amorphous InGaZnO₄ generated with a cooling rate of 270 K/ps, In atom (bonded to 5 O at 2.05 to 2.39 Å), defect-free, quenched sample 2 by LAK on r2SCAN geometries (remark: such values missed their lab check, which had only other elements; a learned potential made the glass) => indium-115 quadrupolar coupling C_Q -248 MHz